Calculated properties

crystal, space group, method, result
BaAg₅Sn₂, "Immm, No. 71", r2SCAN, number of electrons in occupied 5p states per Sn atom 3.4; band center ε_5p − EF of occupied Sn states -2.40 eV
TiTa₂V₂B₆, "Cmmm, No. 65", r2SCAN, number of electrons in occupied 3d states per Ti atom 2.9; band center ε_3d − EF of occupied Ti states -3.17 eV; number of electrons in occupied 5d states per Ta atom 4.0; band center ε_5d − EF of occupied Ta states -3.54 eV; number of electrons in occupied 3d states per V atom 3.9; band center ε_3d − EF of occupied V states -2.46 eV
NaAuS₄O₁₄, "P2₁/c, No. 14", r2SCAN, number of electrons in occupied 5d states per Au atom 8.9; Au 5d-band center vs. VBM (occupied states) -3.30 eV; number of electrons in occupied 3p states per S atom 1.4; S 3p-band center vs. VBM (occupied states) -6.32 eV; number of electrons in occupied 2p states per O atom 4.8; O 2p-band center vs. VBM (occupied states) -2.95 eV
BaCu2Zn2, C2/c, r2SCAN, number of electrons in occupied 5p states per Ba atom 6.0; band center ε_5p − EF of occupied Ba states -14.01 eV; number of electrons in occupied 3d states per Cu atom 9.8; band center ε_3d − EF of occupied Cu states -3.13 eV; number of electrons in occupied 3d states per Zn atom 10; band center ε_3d − EF of occupied Zn states -7.41 eV
LiLa₂ReO₆, "P2₁/c, No. 14", r2SCAN, number of electrons in occupied 5d states per La atom 1.1; La 5d-band center vs. VBM (occupied states) -4.81 eV; number of electrons in occupied 4f states per La atom 0.2; La 4f-band center vs. VBM (occupied states) -3.74 eV; number of electrons in occupied 5d states per Re atom 4.3; Re 5d-band center vs. VBM (occupied states) -4.87 eV
MgHf₂Nb₃N₆, "C2/m, No. 12", r2SCAN, number of electrons in occupied 5d states per Hf atom 2.2; band center ε_5d − EF of occupied Hf states -5.41 eV; number of electrons in occupied 4d states per Nb atom 3.5; band center ε_4d − EF of occupied Nb states -3.98 eV; number of electrons in occupied 2p states per N atom 4.2; band center ε_2p − EF of occupied N states -5.54 eV
C₁₈H₁₄ClF₃O₂, "P2₁, No. 4", r²SCAN+rVV10, number of electrons in occupied 2p states per C atom 2.7; C 2p-band center vs. VBM (occupied states) -4.77 eV; number of electrons in occupied 1s states per H atom 0.7; H 1s-band center vs. VBM (occupied states) -5.23 eV; number of electrons in occupied 2p states per O atom 4.5; O 2p-band center vs. VBM (occupied states) -4.47 eV
YPdSn, "P6̄2m, No. 189", r2SCAN, number of electrons in occupied 4d states per Y atom 2.0; band center ε_4d − EF of occupied Y states -2.40 eV; number of electrons in occupied 4d states per Pd atom 9.3; band center ε_4d − EF of occupied Pd states -3.55 eV; number of electrons in occupied 5s states per Sn atom 1.3; band center ε_5s − EF of occupied Sn states -7.80 eV
Y₃(SeO₃)₄F, "P6₃, No. 173", r2SCAN, number of electrons in occupied 4d states per Y atom 1.1; Y 4d-band center vs. VBM (occupied states) -3.11 eV; number of electrons in occupied 4p states per Se atom 2.1; Se 4p-band center vs. VBM (occupied states) -4.34 eV; number of electrons in occupied 2p states per O atom 4.9; O 2p-band center vs. VBM (occupied states) -2.18 eV
ZrRh₃Si₂, "C2/m, No. 12", r2SCAN, number of electrons in occupied 4d states per Zr atom 2.9; band center ε_4d − EF of occupied Zr states -2.50 eV; number of electrons in occupied 4d states per Rh atom 8.4; band center ε_4d − EF of occupied Rh states -3.13 eV; number of electrons in occupied 3p states per Si atom 2.8; band center ε_3p − EF of occupied Si states -4.08 eV
KC₄O₂F₂, "P2/c, No. 13", r2SCAN, number of electrons in occupied 2p states per F atom 5.3; F 2p-band center vs. VBM (occupied states) -6.26 eV
KGePo₃, "P1̄, No. 2", r²SCAN+rVV10, number of electrons in occupied 3p states per K atom 6.0; K 3p-band center vs. VBM (occupied states) -14.58 eV; number of electrons in occupied 4s states per Ge atom 1.5; Ge 4s-band center vs. VBM (occupied states) -8.66 eV; number of electrons in occupied 4p states per Ge atom 2.5; Ge 4p-band center vs. VBM (occupied states) -3.88 eV
Sc4InC2As, P-6m2, r2SCAN, number of electrons in occupied 3d states per Sc atom 1.7; number of electrons in occupied 5s states per In atom 1.3; band center ε_5s − EF of occupied In states -4.81 eV; number of electrons in occupied 5p states per In atom 2.3; band center ε_5p − EF of occupied In states -1.80 eV; number of electrons in occupied 2p states per C atom 3.5
SrPuRuO₆, "P3̄1c, No. 163", r²SCAN+U, number of electrons in occupied 6d states per Pu atom 1.5; Pu 6d-band center vs. VBM (occupied states) -3.77 eV; number of electrons in occupied 5f states per Pu atom 4.7; Pu 5f-band center vs. VBM (occupied states) -1.80 eV; number of electrons in occupied 4d states per Ru atom 5.5; Ru 4d-band center vs. VBM (occupied states) -4.16 eV
TaCu₅Zn₄, "P4/mmm, No. 123", r2SCAN, number of electrons in occupied 5d states per Ta atom 4.2; band center ε_5d − EF of occupied Ta states -2.23 eV; number of electrons in occupied 3d states per Cu atom 9.8; band center ε_3d − EF of occupied Cu states -3.41 eV; number of electrons in occupied 3d states per Zn atom 10; band center ε_3d − EF of occupied Zn states -7.71 eV
ScIn(AsO₄)₂, "I4̄m2, No. 119", r2SCAN, number of electrons in occupied 3d states per Sc atom 1.1; Sc 3d-band center vs. VBM (occupied states) -2.57 eV; number of electrons in occupied 5s states per In atom 0.5; In 5s-band center vs. VBM (occupied states) -5.28 eV; number of electrons in occupied 5p states per In atom 0.7; In 5p-band center vs. VBM (occupied states) -3.69 eV
Ni₂FeGe, "P4/mmm, No. 123", r2SCAN, number of electrons in occupied 3d states per Ni atom 8.9; band center ε_3d − EF of occupied Ni states -2.14 eV; number of electrons in occupied 3d states per Fe atom 6.7; band center ε_3d − EF of occupied Fe states -3.24 eV; number of electrons in occupied 4s states per Ge atom 1.5; band center ε_4s − EF of occupied Ge states -9.85 eV
MnRhGa₂, "P4/mmm, No. 123", r2SCAN, number of electrons in occupied 3d states per Mn atom 5.6; band center ε_3d − EF of occupied Mn states -3.03 eV; number of electrons in occupied 4d states per Rh atom 8.4; band center ε_4d − EF of occupied Rh states -2.90 eV; number of electrons in occupied 4s states per Ga atom 1.1; band center ε_4s − EF of occupied Ga states -7.72 eV
Y₃Ni₇Al₂, "R3̄m, No. 166", r2SCAN, number of electrons in occupied 4d states per Y atom 2.3; band center ε_4d − EF of occupied Y states -2.50 eV; number of electrons in occupied 3d states per Ni atom 8.9; band center ε_3d − EF of occupied Ni states -2.03 eV; number of electrons in occupied 3p states per Al atom 2.4; band center ε_3p − EF of occupied Al states -3.60 eV
Cs2BaCdBi2, Pmc21, r²SCAN+rVV10, number of electrons in occupied 5p states per Cs atom 6.0; Cs 5p-band center vs. VBM (occupied states) -10.04 eV; number of electrons in occupied 5p states per Ba atom 6.0; Ba 5p-band center vs. VBM (occupied states) -13.55 eV; number of electrons in occupied 4d states per Cd atom 10; Cd 4d-band center vs. VBM (occupied states) -8.59 eV
Hg₃RuO₂F₆, "P3̄m1, No. 164", r²SCAN+rVV10, number of electrons in occupied 2p states per F atom 5.6; F 2p-band center vs. VBM (occupied states) -4.99 eV
C₈H₁₇NO₂, "P2₁, No. 4", r²SCAN+rVV10, number of electrons in occupied 2p states per N atom 3.6; N 2p-band center vs. VBM (occupied states) -6.77 eV
LiCaCoF6, C2/c, r²SCAN+U, number of electrons in occupied 3d states per Co atom 6.6; Co 3d-band center vs. VBM (occupied states) -4.29 eV; number of electrons in occupied 2p states per F atom 5.7; F 2p-band center vs. VBM (occupied states) -2.05 eV
Na₂CoP₂O₇, "P4₂/mnm, No. 136", r²SCAN+U, number of electrons in occupied 3d states per Co atom 7.2; Co 3d-band center vs. VBM (occupied states) -2.40 eV; number of electrons in occupied 3p states per P atom 1.1; P 3p-band center vs. VBM (occupied states) -6.01 eV; number of electrons in occupied 2p states per O atom 5.1; O 2p-band center vs. VBM (occupied states) -3.73 eV